Simulation summary

PNO [Cc, No. 9] by hybrid DFT (HSE06) → volume 13 Å³ per atom
Eu$_{2}$MgZnAl$_{6}$ [C222, No. 21], (100) plane strained biaxially by +3% by hybrid DFT (HSE06) → volume 23 Å³ per atom
MnCu4S5 [I-4], +2% biaxial strain in the (001) plane by MACE-MPA-0 (machine-learned potential) → energy relative to the unstrained cell 2.375 meV/atom, mean in-plane stress, positive in tension 1.068 GPa
Hf$_{4}$CN$_{2}$ [P-1, No. 2] by optPBE-vdW → density of states within about 0.4 eV of the Fermi level 0.293 states/eV per atom
MgGaSiN3 [Cc] by hybrid DFT (HSE06) → theoretical band gap 4.9 eV
NaLuTe$_{2}$ [P3m1, No. 156], P3m1-ordered, unlike-pair fraction 25% by HISS → theoretical band gap 0.0 eV
V$_{3}$In [P4/mmm, No. 123] by rev-vdW-DF2 (remark: without LO-TO splitting) → highest zone-center phonon 293 cm⁻¹
CN [P6$_{3}$mc, No. 186] by RPA@r²SCAN → energy relative to the Pnnm structure 1782 meV/atom
Au6InSb [Pmm2], -1.5% uniaxial strain along [100] by hybrid DFT (HSE06) → theoretical band gap 0.0 eV
Ca$_{4}$Nb$_{2}$O$_{9}$ [P6$_{3}$/m, No. 176] by DFT (PBEsol) → formation energy -3.1 eV per atom
Hg$_{4}$ZnSe$_{5}$ [R-3m, No. 166] by SevenNet-l3i5 (machine-learned potential) → lowest optical phonon at the zone centre (negative if imaginary) -69.53 cm⁻¹
C$_{15}$H$_{15}$N$_{3}$O$_{2}$ [P-1, No. 2] by HSE06+D3(BJ) → theoretical band gap 2.0 eV
HfZrMn$_{4}$ [F-43m, No. 216], ↑↑↓↓ spin order by DFT (PBEsol) (remark: doubtful) → largest spin moment on one atom 0.185 μB
Ir$_{8}$Ge [I4/mmm, No. 139], (110) plane strained biaxially by +1% by DFT (PBEsol) → density of states within about 0.2 eV of the Fermi level 1.164 states/eV per atom, energy relative to the unstrained cell 3.148 meV/atom, mean in-plane stress, positive in tension 3.733 GPa
HgMg2SeTe2 [C222] by DFT (PBEsol) → volume 28 Å³ per atom
Zr$_{3}$PtNiZnAl$_{3}$ [P-6, No. 174] by HISS → volume 17 Å³ per atom
Cs$_{2}$PoI$_{6}$ [Fm-3m, No. 225] by r²SCAN+D3(BJ)-ATM → formation energy -1.3 eV per atom
triclinic C₁₀H₁₂Cl₂AuN₄O₂ [P-1, No. 2] by r²SCAN+D3(BJ) → density 2.532 g/cm³, mean distance to the nearest neighbour 1.271 Å, lattice constant a 3.800 Å, lattice constant b 7.451 Å, lattice constant c 11.47 Å, mean distance from the Au site to its 2 nearest neighbours 2.092 Å
TaNbNiAl [F-43m, No. 216] by PET-OMat-S (machine-learned potential) → formation energy 0.0 eV per atom
Cr$_{3}$B$_{4}$ [Immm, No. 71], at 4 GPa by DFT (PBEsol) → density of states within about 0.2 eV of the Fermi level 0.631 states/eV per atom
Co8P8Te5Se3 [P1], -3% biaxial strain in the (001) plane, other dimensions held by hybrid DFT (HSE06) → electron effective mass 1.08 electron masses
C31H27NO [P1], -1.2% biaxial strain in the (100) plane by DFT (LDA) → theoretical band gap 1.9 eV
Zr$_{2}$CuAu$_{3}$ [P4mm, No. 99] by DFT (PBEsol) → volume 18 Å³ per atom
calcite-type manganous carbonate, +1% uniaxial strain along [0001] by DFT (r2SCAN) → magnetic moment 0.0 μB per atom
Zr2IrPd3Si4 [P-4m2], on the lattice of Zr2IrNi3Si4 by SG4 → density of states within about 0.2 eV of the Fermi level 0.347 states/eV per atom
GeSiO$_{4}$ [Cm, No. 8], Cm-ordered, unlike-pair fraction 50% by MACE-MPA-0 (machine-learned potential) → formation energy -2.4 eV per atom
AgCdSeF [P4/nmm] by DFT (r2SCAN) → volume 18 Å³ per atom
MgSc$_{4}$Al$_{5}$ [P4/mmm, No. 123], (001) plane strained biaxially by +3% by DFT (r2SCAN) → density of states within about 0.2 eV of the Fermi level 0.574 states/eV per atom, energy relative to the unstrained cell 5.977 meV/atom, mean in-plane stress, positive in tension 0.879 GPa
CS$_{2}$ [Cmce, No. 64], (001) plane strained biaxially by -1.6% by HSE06+D3 → volume 29 Å³ per atom
Cu$_{4}$SnSb [P4mm, No. 99] by DFT (PBEsol) → density 8.790 g/cm³, mean distance to the nearest neighbour 2.566 Å, lattice constant a 3.896 Å, lattice constant c 6.157 Å, mean distance from the Cu site to its first shell of neighbours 2.662 Å
Ta$_{3}$Cu$_{5}$ [P4/mmm, No. 123] by EAM (force field) (remark: without LO-TO splitting) → highest zone-center phonon 254 cm⁻¹
MgHg2Zn2Se5 [C2221] by revPBE0 → theoretical band gap 1.8 eV